Within r2SCAN + Boltzmann transport with a constant relaxation time, L12 Cu3Pd (space group Pm-3m) (r²SCAN geometry) (remark: this method missed its lab check on Hall coefficients for a constant mean free path) is found to have an ordinary weak-field Hall coefficient at 295 K (negative if electron-like) of -0.829 ×10⁻¹⁰ m³/C.
Within RPBE//rev-vdW-DF2, adsorbed SiH3Cl on Mo(110) (remark: the same calculation in rev-vdW-DF2 missed its lab check on binding energies; some starts fell apart, so it may be short-lived) is found to have a harmonic free energy of adsorption at 10 Pa (200 °C) of -0.66 eV, a harmonic free energy of adsorption at 10 Pa (300 °C) of -0.42 eV and a harmonic free energy of adsorption at 10 Pa (400 °C) of -0.17 eV.